Calculated properties

With r²SCAN on HSE06 geometries, we obtain for the (N_Si + Ge_Si) complex in diamond cubic Si in Fd-3m (charge 0, spin 1/2, about C3v symmetry, nucleus: Si with 3 Si at 2.34 to 2.35 Å and 1 Ge at 2.37 Å, 2.37 Å from the atom with the most spin, mean of 3 alike) (remark: sensitive to the k-mesh; the isotropic part lacks core polarization) an A_iso(²⁹Si) of 3.61 MHz and an A_dip(²⁹Si) (A∥ = A_iso + 2A_dip) of -2.54 MHz.